DFT results

1. Al₂CuTi (space group P4/mmm): r²SCAN resistivity from phonons at 300 K (in the basal plane) 12.69 μΩ cm, resistivity from phonons at 300 K (along c) 8.519 μΩ cm, electron-phonon coupling constant λ 0.193, electrons' mean free path at 300 K 13.16 nm